the Σ5 (310)[001] symmetric tilt GB in CsCl-type NiAl with W on Al sites (segregant areal density 1.29 nm^-2) was studied in RPBE (remark: not checked against measurements), where its segregation energy from the same sort of site in bulk NiAl (negative if bound) at the most stable site equals -0.30 eV.